Simulation summary

cesium bismuth molybdate [Pccm] | DFT (r2SCAN) | heat of formation -2.06 eV per atom
sodium tetratitanate [P-3c1] | r2SCAN+rVV10 | heat of formation -3.12 eV per atom
SrCaBN2F [Pnma] | DFT (r2SCAN) | heat of formation -2.08 eV per atom
Nb5Tc4Ir [P4/mmm] | DFT (r2SCAN) | heat of formation -0.40 eV per atom
HgSn(BO3)2 [R-3] | r2SCAN+rVV10 | heat of formation -1.98 eV per atom
Bi2Si4O11 [P2/c] | DFT (r2SCAN) | heat of formation -2.45 eV per atom
Ta8Re4Au3 [I4/mmm] | DFT (r2SCAN) | heat of formation -0.25 eV per atom
TaNbIr [I4mm] | DFT (r2SCAN) | heat of formation -0.33 eV per atom
YAcN2 [Pna2_1] | r2SCANh | heat of formation -1.53 eV per atom
Rb2TcO4 [I4/mmm] | DFT (r2SCAN) | heat of formation -1.72 eV per atom
PaSnGe [Cmcm] | DFT (r2SCAN) | heat of formation -0.39 eV per atom
ScAu2Al [P6_3/mmc] | DFT (r2SCAN) | heat of formation -0.76 eV per atom
SrRh3O6 [Cmcm] | DFT (r2SCAN) | heat of formation -1.42 eV per atom
AgNbMoS4 [Cmcm] | r2SCAN+rVV10 | heat of formation -0.95 eV per atom
Li4Ca3AlPN6 [Cm] | DFT (r2SCAN) | heat of formation -1.09 eV per atom
PbLaRhTiO6 [Pc] | DFT (r2SCAN) | heat of formation -2.45 eV per atom